Computed values

| formula | symmetry | case | method | remark | result | experimental value |
|---|---|---|---|---|---|---|
| monoclinic SiO2 | P21/c | (100)-plane biaxial strain: +1.5%, cell clamped out of plane | r²SCAN+D4 | - | ε∞ (isotropic average) 2.149; long-wavelength index of refraction (isotropic average) 1.466 | unstrained SiO2 (amorphous): refractive index 1.458 (visible); unstrained SiO2 (α-quartz, P3121): electronic permittivity 2.4 |
| orthorhombic GeSe | Cmcm | at the lattice parameters of GeTe | rVV10 | - | lowest zone-center optical phonon frequency (negative if imaginary) 38.70 cm⁻¹ | - |
| Pd4Se3S5 | P3m1 | - | HSE06+D3(BJ) | - | theoretical electronic band gap 0.00 eV | - |
| tetragonal CdSnS2 | P4/mmm | - | vdW-DF-cx | - | lowest zone-center optical phonon frequency (negative if imaginary) 52.89 cm⁻¹ | - |
| orthorhombic BaSrPd2Al4 | Amm2 | - | PBEsol | - | bulk elastic modulus 55 GPa | - |
| tetragonal CaCo2Ge2 | I4/mmm | - | PBEsol | - | volume per atom 15.6 Å³/atom | - |
| orthorhombic Fe3Ga | Immm | under uniaxial strain of -1% in the [010] direction | PBEsol | - | lowest zone-center optical phonon frequency (negative if imaginary) 145.9 cm⁻¹ | - |
| trigonal MgAl2Ge2 | P-3m1 | - | r2SCAN | - | lowest zone-center optical phonon frequency (negative if imaginary) 95.72 cm⁻¹ | - |
| cubic CaLaCd2 | Fm-3m | - | r²SCAN+rVV10 | - | volume per atom 28.7 Å³/atom | - |
| MoIr3 | P63/mmc | - | PBEsol+DMFT | - | theoretical electronic band gap 0.00 eV | - |
| monoclinic Sr2La2O2S3 | C2/m | - | r2SCAN | - | volume per atom 25.3 Å³/atom | - |
| Zr2Pd2LiAg | Amm2 | - | PBEsol | - | electronic DOS in a window of about ±0.2 eV centered on the Fermi energy 0.571 states/eV per atom | - |
| Na2HOCl | P21/m | - | r2SCAN | - | volume per atom 15.1 Å³/atom | - |
| tetragonal CuAuI2 | P-4m2 | - | r2SCAN | - | volume per atom 30.4 Å³/atom | - |
| BeZn3S4 | I-42m | - | PBEsol | - | harmonic average of the effective mass of holes over crystal directions 0.419 m₀; GH 40.66 GPa; Young's modulus (Voigt–Reuss–Hill average) 104.9 GPa; elastic modulus C11 118.3 GPa; elastic modulus C12 65.73 GPa; elastic modulus C13 65.85 GPa | - |
| trigonal TiMo3S4Te4 | P3m1 | under uniaxial strain of +1% in the [11-20] direction | HSE06+D3(BJ) | - | theoretical electronic band gap 0.00 eV | - |
| hexagonal BaHSCl | P63mc | - | r2SCAN | without LO-TO splitting | highest optical phonon frequency at Γ 2712 cm⁻¹ | - |
| trigonal Ti5TaAl2C4 | P-3m1 | - | MACE-MPA-0 (machine-learned potential) | - | formation energy per atom -0.80 eV atom⁻¹ | - |
| monoclinic ordered In0.75Al0.25As | Pm | - | revPBE0 | - | volume per atom 27.3 Å³/atom | - |
| monoclinic ordered HfS0.5Se1.5 | C2/m | - | PET-MAD-S 1.6+D3(BJ) (machine-learned potential) | - | formation energy per atom -1.63 eV atom⁻¹ | - |
| trigonal TiHf3SSe7 | P3m1 | - | r²SCAN+D3(BJ) | - | theoretical electronic band gap 0.24 eV | - |
| tetragonal Zn3S2Se | I-4m2 | (100) in-plane biaxial strain of -1.5% | PBEsol on HSE06 bands + spin-orbit coupling | doubtful | direction-averaged μe at 300 K 510.2 cm²/Vs; mean electron mobility in the plane of strain at 300 K 504.6 cm²/Vs; electron drift mobility at 300 K, perpendicular to the strain plane 521.5 cm²/Vs; μh (300 K, directional average) 74.37 cm²/Vs; μp (∥ strained plane, avg., 300 K) 97.76 cm²/Vs; hole drift mobility perpendicular to the plane of strain (T = 300 K) 27.58 cm²/Vs | - |
| Cd3ZnSe3Te | Cm | +1.5% uniaxial strain along [100] | HSE06 | - | lowest zone-center optical phonon frequency (negative if imaginary) 33.69 cm⁻¹ | - |
| orthorhombic ZnGeO3 | Amm2 | +3% [010] uniaxial strain, lateral dimensions fixed | LDA | - | theoretical electronic band gap 1.38 eV | - |